Simulation summary

formula, symmetry, functional, volume [Å³/atom]
Fe14CoGa, Cmmm, DFT-PBEsol, 11.1